LaCr4Se8 (#166), vanadium substituting for chromium (site 2 of 2), 1 out of 8 by r2SCAN meta-GGA => DOS near EF (about ±0.4 eV) 0.270 states/eV per atom, near-EF spin polarization 73.71 %, total spin magnetic moment of the cell 21.09 Bohr magnetons, largest atomic spin magnetic moment 3.075 Bohr magnetons